Relaxed structures from a DFT study of the aqueous cleavage of the Zn-Se bond of Zn(OH)(H2O)2-SeH (a cluster model of ZnSe) by HCl; 3 further explicit waters, its parts already together

They can include metastable forms and fragments. Learned potentials proposed many of the starting structures.

The reactants' complex (1 Cl, 13 H, 6 O, 1 Se and 1 Zn atoms, singlet), relaxed in B3LYP-D4 in a continuum of water:
22
pbc="F F F"
O -0.966 1.194 -0.694
Zn -0.645 1.019 1.292
O -0.995 -0.965 1.706
O 1.396 0.841 1.427
Se -1.729 2.605 2.706
Cl -0.06 -2.973 -0.418
O 2.192 -0.83 -0.498
O -2.077 -0.99 -1.776
O 1.369 1.324 -2.002
H -1.43 0.401 -1.085
H -0.704 -1.63 1.024
H -1.921 -1.174 1.907
H 1.871 1.682 1.332
H 1.776 0.223 0.74
H -1.161 2.03 3.939
H -1.502 -1.699 -1.401
H 3.069 -1.243 -0.473
H 1.537 -1.572 -0.512
H -2.966 -1.187 -1.442
H -0.119 1.287 -1.214
H 1.771 0.516 -1.607
H 1.296 1.14 -2.951

The products' complex (1 Cl, 13 H, 6 O, 1 Se and 1 Zn atoms, singlet), relaxed in B3LYP-D4 in a continuum of water:
22
pbc="F F F"
O 0.274 -1.646 -0.255
Zn -0.902 -0.988 1.243
O -0.348 0.955 1.483
O -2.699 -0.689 0.363
Se 3.348 -1.45 0.864
Cl -0.931 -2.229 3.093
O 0.319 0.394 -2.034
O -2.352 0.867 -1.719
O 1.825 1.367 0.017
H 1.225 -1.674 0.053
H -0.203 1.223 2.405
H 0.487 1.192 0.983
H -3.148 -1.499 0.072
H -2.622 -0.093 -0.449
H 2.877 -1.313 2.255
H 0.273 -0.998 -1.009
H 0.936 0.896 -1.448
H 0.744 0.341 -2.903
H -1.381 0.792 -1.886
H -2.504 1.798 -1.496
H 2.403 0.594 0.26
H 2.378 2.159 0.108

An intermediate (1 Cl, 13 H, 6 O, 1 Se and 1 Zn atoms, singlet), relaxed in B3LYP-D4 in a continuum of water:
22
pbc="F F F"
O 0.293 -1.512 0.574
Zn -0.001 0.195 1.724
O 2.705 -0.595 -0.406
O -0.592 1.524 0.244
Se 2.112 0.963 2.61
Cl -1.924 -0.253 2.884
O -1.303 -1.184 -1.585
O -3.088 0.42 -0.079
O 0.8 0.702 -1.923
H -0.333 -1.498 -0.202
H 3.561 -0.992 -0.633
H 2.849 -0.09 0.424
H -0.074 1.335 -0.582
H -1.529 1.319 0.014
H 2.364 -0.271 3.376
H -3.105 0.128 0.854
H 1.189 -1.418 0.175
H -0.673 -0.515 -1.924
H -2.023 -0.658 -1.176
H -3.952 0.828 -0.248
H 1.136 1.298 -2.609
H 1.589 0.276 -1.513

The products' complex (1 Cl, 13 H, 6 O, 1 Se and 1 Zn atoms, singlet), relaxed in B3LYP-D4 in a continuum of water:
22
pbc="F F F"
O 0.887 -0.649 -0.654
Zn -0.834 -0.388 0.647
O -1.915 0.281 -1.108
O -0.042 1.624 0.926
Se 3.133 0.929 1.734
Cl -2.651 -0.151 2.102
O 0.161 0.969 -2.769
O 0.539 -1.139 2.152
O -1.284 -2.448 0.104
H 1.671 -0.298 -0.191
H -2.529 1 -0.896
H -1.299 0.641 -1.789
H 0.924 1.543 1.139
H -0.437 2.056 1.701
H 3.694 0.462 0.451
H 0.791 -0.092 -1.461
H 0.494 1.881 -2.769
H 0.202 0.679 -3.694
H 1.376 -0.606 2.107
H 0.188 -0.983 3.043
H -2.229 -2.602 -0.057
H -0.839 -2.71 -0.719
